{"formula": "Sc6Sb5Te", "sg": "C2/m, no. 12", "case": "interstitial Si (Si_i)", "xc": "r2SCAN+rVV10", "binding energy of a single interstitial Si atom [eV]": -3.05, "partial atomic volume of a single added Si atom [Å^3]": 21.2, "ΔM_tot of the cell on adding one Si atom [μB]": 0.00}
{"formula": "Hf4SiN3", "sg": "P63/mmc", "case": "interstitial Si", "xc": "DFT (r2SCAN)", "remark": "with the framework broken", "binding energy of a single interstitial Si atom [eV]": -0.44}
{"formula": "TaNi6Al", "sg": "P63/mmc, no. 194", "case": "interstitial Si (Si_i)", "xc": "DFT (r2SCAN)", "remark": "with the framework broken", "binding energy of a single interstitial Si atom [eV]": -2.77}
{"formula": "Nb4N5", "sg": "I4/m, no. 87", "case": "interstitial Si (Si_i)", "xc": "DFT (r2SCAN)", "binding energy of a single interstitial Si atom [eV]": -1.53, "partial atomic volume of a single added Si atom [Å^3]": 2.9, "ΔM_tot of the cell on adding one Si atom [μB]": 0.00}
{"formula": "Sr2Fe2OSe2F2", "sg": "I4/mmm, no. 139", "case": "interstitial Si (Si_i)", "xc": "DFT (r2SCAN)", "remark": "with the framework broken", "binding energy of a single interstitial Si atom [eV]": -2.98}
{"formula": "Fe4Pt", "sg": "I4/m, no. 87", "case": "interstitial Si (Si_i)", "xc": "DFT (r2SCAN)", "remark": "with the framework broken", "binding energy of a single interstitial Si atom [eV]": -3.06}
{"formula": "HfAs2", "sg": "Pnma", "case": "interstitial Si", "xc": "DFT (r2SCAN)", "remark": "with a doubt in its output", "binding energy of a single interstitial Si atom [eV]": -4.01}
{"formula": "Gd2W4O15", "sg": "P21/c, no. 14", "case": "interstitial Si (Si_i)", "xc": "DFT (r2SCAN)", "remark": "with the framework broken", "binding energy of a single interstitial Si atom [eV]": -1.15}
{"formula": "Ti3Ni7", "sg": "C2/m", "case": "interstitial Si", "xc": "DFT (r2SCAN)", "remark": "with the framework broken", "binding energy of a single interstitial Si atom [eV]": -0.89}